Computed values

Calculations on MoCp2Cl2 adsorbed on Mo(110) precovered with 11.4 H per nm² (surface cell area 1.75 nm²) with optB88-vdW//rev-vdW-DF2 (remark: the same calculation in rev-vdW-DF2 missed its lab check on clean surfaces; an adsorbed state may be short-lived; it may split as it lands; it binds differently on the clean surface) yield a change in adsorption energy from the clean surface (positive if weaker) of 0.71 eV.
With r2SCAN+rVV10//rev-vdW-DF2, we obtain for RuO(cymene) adsorbed on Ru(10-15) precovered with 8.9 O per nm² (1.69 nm² cell, cymene: p-cymene) (remark: the same calculation in rev-vdW-DF2 missed its lab check on clean surfaces; the layer rearranges into a higher form than its reference, and a lower one may exist; a bond is so stretched that an adsorbate may be little more than its pieces; the layer has a lower arrangement that the search missed; the search may have missed a lower arrangement of the layer; it binds differently on the clean surface) a change in adsorption energy from the clean surface (positive if weaker) of 1.45 eV.
Calculations on NO adsorbed on Ir(111) precovered with 1.9 (EtCp) per nm² (1.61 nm² cell) with rev-vdW-DF2 (remark: this method missed its lab check on clean surfaces; the layer rearranges into a lower form than its reference; the clean surface's cell may differ in width) yield a change in adsorption energy from the clean surface (positive if weaker) of -0.09 eV.
Calculations on NH2/Rh(211) precovered with hfac at a density of 1.7 nm⁻² (1.78 nm² cell, hfac: hexafluoroacetylacetonate) with optB88-vdW//rev-vdW-DF2 (remark: the same calculation in rev-vdW-DF2 missed its lab check on clean surfaces; the layer has a lower arrangement that the search missed; the search may have missed a lower arrangement of the layer; the clean surface's cell may differ in width) yield a change in adsorption energy from the clean surface (positive if weaker) of -0.10 eV.